| Formula | Symmetry | System | Method | Remark | Result |
|---|---|---|---|---|---|
| In3GaAs3P | Pmm2 | - | DFT (PBEsol) | - | highest Γ-point phonon frequency of the simulation cell 315.3 cm⁻¹; formation energy referenced to the Pmm2 phases of In3GaP4 and In3GaAs4 7.046 meV/atom |
| CdZn4SSe4 | I-4m2, tetragonal | - | PET-OMat-S (machine-learned potential) | - | atomic volume 24 Å³/atom |
| Al4PAs2Sb | R3m | - | DFT (r2SCAN) | without LO-TO splitting | maximum zone-center phonon frequency (no LO-TO splitting) 439 cm⁻¹ |
| silver gold iodide AgAuI2 | P6_3/mmc, hexagonal | - | hybrid DFT (HSE06) | - | calculated electronic band gap 2.2 eV |
| HfZrSe2Te2 | P-6m2, hexagonal | - | rVV10 | - | E_f -0.9 eV/atom |
| Ca4Mg2SSe5 | C2/m, monoclinic | - | DFT (PBEsol) | - | directionally averaged hole effective mass (harmonic mean) 0.399 m_0; VRH shear modulus G 36.24 GPa; VRH Young's modulus 89.56 GPa; highest Γ-point phonon frequency of the simulation cell 279.2 cm⁻¹; formation energy referenced to the C2/m phases of Mg6SSe5 and Ca6SSe5 26.88 meV/atom; νH 0.236 |
| Cd3Hg2ZnS6 | P3m1 | - | DFT (r2SCAN) | - | E_f -0.6 eV/atom |
| Zn2Hf2SO5 | P1, triclinic | - | DFT (r2SCAN) | - | εs 25 |
| iron tin silicide Fe6SnSi | P4/mmm, tetragonal | - | DFT (r2SCAN) | doubtful: it relaxed to a cell whose proportions differ from the given one's by over 8% | E_f 0.0 eV/atom |
| GeBiTe3 | R-3, rhombohedral | +4.5% uniaxial strain along [1-100] | HSE06+D3(BJ) | - | calculated electronic band gap 0.5 eV |
| Hf-Zr-Pt-Sn compound HfZr2Pt3Sn3 | Amm2, orthorhombic | - | DFT (PBEsol) | - | N(E) within ~0.2 eV of EF 0.524 states/eV per atom |
| omega-Nb | P6/mmm | +3% uniaxial strain along [1-100] | DFT (r2SCAN) | - | N(E) within ~0.2 eV of EF 0.962 states/eV per atom; Fermi velocity averaged over the Fermi surface 4.650 10⁵ m/s; strain energy per atom 9.317 meV/atom; longitudinal stress in uniaxial tension (+) or compression (−) 5.178 GPa |
| La2PdZnAs2O2 | P-4m2, tetragonal | +0.8% uniaxial strain along [100] | MACE-MPA-0 (machine-learned potential) | - | strain energy per atom 0.359 meV/atom; longitudinal stress in uniaxial tension (+) or compression (−) 0.782 GPa |
| Mg3AsBr3 | Pm, monoclinic | - | DFT (r2SCAN) | - | εs 6 |
| Sr-Ag-Bi compound SrAgBi | I4_1md, tetragonal | at 1 GPa | DFT (PBEsol) | - | wavenumber of the lowest-lying optical phonon at the Brillouin zone centre (negative if imaginary) 23.78 cm⁻¹ |
| AuGeAs | R3m, rhombohedral | - | hybrid DFT (HSE06) | - | calculated Eg (direct) 1.972 eV |